Calculated properties

* CaRh₄Sn₆ (#121): r2SCAN electrons per atom (filled shells, Rh 4d) 8.5, band centre from the Fermi level (filled shells, Rh 4d) -2.99 eV, electrons per atom (filled shells, Sn 5s) 1.4, band centre from the Fermi level (filled shells, Sn 5s) -7.89 eV, electrons per atom (filled shells, Sn 5p) 2.6, band centre from the Fermi level (filled shells, Sn 5p) -3.46 eV